When Ni2Ge3O8(110) surface in C2/m (9.8 Å film) is calculated with HSE03, the ionization energy is 7.6 eV.
When a substitutional Pt impurity at the Ni site in Ti5Ni4P4 in P-1 (1 in 8) is calculated with r²SCAN, the ΔE_sub is 0.3 eV.
When a substitutional Al impurity at the Cd site (next to 4 S) in Pb3Cd3S4Se2 in Cm (1 in 9) is calculated with HSE (remark: doubtful: it includes the strain energy of another functional's geometry), the ΔE_sub is -0.4 eV.
When Nb8Ru(101) surface in I4/mmm (9.2 Å film) is calculated with WC (remark: doubtful: it includes the strain energy of another functional's geometry), the E_surf is 2.9 J m⁻².
We ran DFT-LDA on Ga substituting for Sn (next to 6 S) in ZrSnS2Te2 in P3m1 (1 in 8) and found that its mean density of states in a window of roughly ±0.4 eV centred on E_F is 0.336 states/eV per atom.
We ran DFT-LDA on a substitutional P impurity at the Te site in Zr6AlTe2 in P31m (1 in 6) and found that its mean density of states in a window of roughly ±0.4 eV centred on E_F is 0.713 states/eV per atom.
When a substitutional Mn impurity at the Nb site (8-fold site) in pentaniobium trisilicide (Nb5Si3) in P6_3/mcm (1 in 20) is calculated with r2SCAN+rVV10, the mean density of states in a window of roughly ±0.4 eV centred on E_F is 0.673 states/eV per atom, the spin polarisation near the Fermi level is 2.50 %, the total spin magnetic moment of the cell is 2.145 μ_B and the largest single-site spin moment (m_max) is 2.981 μ_B.
We ran vdW-DF-cx on ScBi2S4Cl(010) surface in C2/m (7.8 Å film) and found that its ionization energy is 6.1 eV.
When Y3Zn2Si4(001) surface in C2/m (15.7 Å film) is calculated with HSE (remark: doubtful: it includes the strain energy of another functional's geometry), the E_surf is 1.2 J m⁻².
We ran HSE on Cs2Pd2CoS4 in Fmmm and found that its calculated largest energy gap near the Fermi level is 1.849 eV, its calculated E_gap (HOMO-LUMO) is 1.849 eV and its largest single-site spin moment (m_max) is 1.088 μ_B.
When Sr3YAu4Al4 in Pm is calculated with MACE-MPA-0 (machine-learned potential), the average volume per atom is 23 Å³/atom.
We ran HSE on Pd2AuAg2In2 in C2/m and found that its mean density of states in a window of roughly ±0.4 eV centred on E_F is 0.257 states/eV per atom.
When CuInO3(11-20) surface in R3m (8.5 Å film) is calculated with HSE (remark: doubtful: the cells may differ in a second way, such as a distortion that only some of them made, so their differences needn't come from the stated change), the calculated band gap E_g is 1.6 eV.
We ran r²SCAN on a slab cut parallel to the (111) plane of YSn3 (about 11 Å thick, with Ga for the outermost Sn) (remark: doubtful) and found that its mean density of states in a window of roughly ±0.2 eV centred on E_F is 0.475 states/eV per atom.
We ran PET-OMat-S (machine-learned potential) on a neutral In-on-P antisite (next to 1 Ga and 3 In) in In2Ga2P3Sb in P1 (32-atom cell, from the pure elements) and found that its E_form is 2.1 eV.
We ran r²SCAN on VB3(11-20) surface in R-3m (5.8 Å film) and found that its mean density of states in a window of roughly ±0.2 eV centred on E_F is 0.304 states/eV per atom.
We ran r2SCAN+D3(BJ) on Ti2SnS6 in P-31m and found that its E_f is -1.2 eV per atom.
We ran SCAN on a substitutional Sn impurity at the Si site in AlB2-type yttrium disilicide (1 in 16) (remark: doubtful: it includes the strain energy of another functional's geometry) and found that its ΔE_sub is 0.8 eV.
We ran rVV10 on Pb3SnS4 in Pm and found that its lattice constant a is 6.013 Å, its b-axis lattice constant is 4.241 Å and its lattice parameter c is 8.486 Å.
We ran DFT-LDA on a neutral vacancy on the C sublattice (site 2 of 4) in Ge2Si3C2 in Cm (42-atom cell) and found that its mean density of states in a window of roughly ±0.4 eV centred on E_F is 0.160 states/eV per atom.
When CuAlGe in F-43m is calculated with PET-MAD-S 1.6 (machine-learned potential), the polycrystalline shear modulus in the Voigt-Reuss-Hill approximation is 44.94 GPa, the E_Hill is 117.0 GPa, the elastic stiffness constant C11 is 140.7 GPa, the elastic stiffness constant C12 is 77.05 GPa, the elastic stiffness constant C44 is 56.67 GPa and the Poisson's ratio from the Hill-averaged bulk and shear moduli is 0.302.
We ran r2SCAN+D3(BJ) on a sheet of ScSiSe3 in R-3 (2 layers) and found that its electron effective mass is 0.61 m_0.
We ran r²SCAN on Cu substituting for V in A15 V3Ge in Pm-3n (1 in 24) and found that its ΔE_sub is 0.6 eV.
We ran HSE on Al3N2P in Cmc2_1 and found that its average volume per atom is 13 Å³/atom.
When Ba2SrFeO6(100) surface in I4/m (11.8 Å film) is calculated with r²SCAN, the EA is 3.7 eV.
We ran r²SCAN on a neutral vacancy on the Al sublattice in LaPt3Al2 in P6/mmm (36-atom cell) and found that its mean density of states in a window of roughly ±0.4 eV centred on E_F is 0.369 states/eV per atom.
We ran HSE on a slab cut parallel to the (10-10) plane of Ca2MgRh3 (about 10 Å thick (on the ordered crystal's own axes)) and found that its mean density of states in a window of roughly ±0.2 eV centred on E_F is 0.404 states/eV per atom.
We ran r2SCAN+D3(BJ)-ATM on a neutral Sc-on-Y antisite (site 2 of 4) in Y4ScSe7 in Cm (36-atom cell) and found that its mean density of states in a window of roughly ±0.4 eV centred on E_F is 0.231 states/eV per atom.
When cubic BaFeO3 is calculated with r²SCAN (remark: doubtful), the spin polarisation near the Fermi level is 36.80 %.
When Mg2SeTe(11-20) surface in R3m (19.7 Å film) is calculated with GGA-PBEsol, the E_surf is 0.4 J m⁻².
When a substitutional Y impurity at the Ca site in calcium stannate (CaSnO3) in R-3 (1 in 8) is calculated with SevenNet-l3i5 (machine-learned potential), the ΔE_sub is -0.7 eV.
When a neutral Ag-on-Ni antisite in ZrNi4Ag in F-43m (24-atom cell, from the pure elements) is calculated with MS0 (remark: doubtful: it includes the strain energy of another functional's geometry), the E_form is 1.1 eV.